We ran r²SCAN+rVV10 on LiCa2Y2AsS4 (C2/m) and found that its shear modulus G is 42 GPa and its modulus of elasticity in tension is 102 GPa.
We ran r²SCAN on V3Mo7Se18 (R-3m) and found that its shear modulus G is 35 GPa and its modulus of elasticity in tension is 84 GPa.
When InGaHf2N2Cl2 (P-3) is calculated with r²SCAN+rVV10, the shear modulus G is 13 GPa and the modulus of elasticity in tension is 36 GPa.
We ran r²SCAN+rVV10 on HgGa2Si6S2 (P-3m1) and found that its shear modulus G is 26 GPa and its modulus of elasticity in tension is 65 GPa.
We ran r²SCAN on SrGd2O4 (Pnma) and found that its shear modulus G is 61 GPa and its modulus of elasticity in tension is 153 GPa.
When Be2B3N7 (P-62m) is calculated with r²SCAN+rVV10, the shear modulus G is 83 GPa and the modulus of elasticity in tension is 205 GPa.
When AgGeAsSe3 (Cc) is calculated with r²SCAN, the shear modulus G is 15 GPa and the modulus of elasticity in tension is 38 GPa.
When ZnGa2GeAs4 (I-4) is calculated with r²SCAN+rVV10, the shear modulus G is 46 GPa and the modulus of elasticity in tension is 114 GPa.
We ran r²SCAN on HfZrSe2 (P-6m2) and found that its shear modulus G is 80 GPa and its modulus of elasticity in tension is 200 GPa.
We ran r²SCAN on delta-dinickel silicide and found that its shear modulus G is 72 GPa and its modulus of elasticity in tension is 194 GPa. In experiments on Ni2Si (Pnma), the Young's modulus is 160.88 GPa.
We ran r²SCAN on NiBe2 (R3m) and found that its shear modulus G is 93.1 GPa and its modulus of elasticity in tension is 235 GPa.
When Ti5In3 (P63/mcm) is calculated with r²SCAN, the shear modulus G is 52 GPa and the modulus of elasticity in tension is 132 GPa.
When Lu3PtAu2Sn3 (Imm2) is calculated with GGA-PBEsol, the shear modulus G is 44 GPa and the modulus of elasticity in tension is 114 GPa.
When YBiO3 (P4/nmm) is calculated with r²SCAN+rVV10, the shear modulus G is 43 GPa and the modulus of elasticity in tension is 106 GPa.
When Ca4Ta3NbN8 (P63/mmc) is calculated with r²SCAN, the shear modulus G is 135 GPa and the modulus of elasticity in tension is 336 GPa.
When LiRu2Si (Fm-3m) is calculated with r²SCAN, the shear modulus G is 102 GPa and the modulus of elasticity in tension is 264 GPa.
We ran r²SCAN on LaOSe (Cmce) and found that its shear modulus G is 41 GPa and its modulus of elasticity in tension is 107 GPa.
We ran r²SCAN on Sc5HfTi2N8 (C2/m) and found that its shear modulus G is 186 GPa and its modulus of elasticity in tension is 443 GPa.
We ran r²SCAN on La4BiO4I (C2/m) and found that its shear modulus G is 33 GPa and its modulus of elasticity in tension is 84 GPa.
When ScZr2Pd (Cmcm) is calculated with r²SCAN, the shear modulus G is 37 GPa and the modulus of elasticity in tension is 98 GPa.
When lanthanum heptatantalate (P-6c2) is calculated with r²SCAN, the shear modulus G is 36 GPa and the modulus of elasticity in tension is 103 GPa.
We ran r²SCAN on marcasite iron ditelluride and found that its shear modulus G is 80 GPa and its modulus of elasticity in tension is 188 GPa.
When YCoB4 (Pbam) is calculated with r²SCAN, the shear modulus G is 179 GPa and the modulus of elasticity in tension is 414 GPa.
We ran r²SCAN+U on LaCr3O6 (C2/m) and found that its shear modulus G is 72 GPa and its modulus of elasticity in tension is 185 GPa.
We ran r²SCAN on Sr4Re6O19 (I23) and found that its shear modulus G is 44 GPa and its modulus of elasticity in tension is 119 GPa.
We ran r²SCAN on NiBe7 (Fm-3m) and found that its shear modulus G is 81 GPa and its modulus of elasticity in tension is 204 GPa.
When K2CdGeSe4 (Pca21) is calculated with r²SCAN+rVV10, the shear modulus G is 11 GPa and the modulus of elasticity in tension is 28 GPa.
We ran r²SCAN on Y7In3N2 (Cmmm) and found that its shear modulus G is 52 GPa and its modulus of elasticity in tension is 128 GPa.
When NaFePtO4 (P2/m) is calculated with r²SCAN+U, the shear modulus G is 46 GPa and the modulus of elasticity in tension is 117 GPa.
We ran r²SCAN on ScHS (P-6m2) and found that its shear modulus G is 88 GPa and its modulus of elasticity in tension is 209 GPa.
When Li2PtAl3O6 (R-3m) is calculated with r²SCAN, the shear modulus G is 115 GPa and the modulus of elasticity in tension is 284 GPa.
We ran r²SCAN+rVV10 on NiW2S6 (P-3m1) and found that its shear modulus G is 35 GPa and its modulus of elasticity in tension is 87 GPa.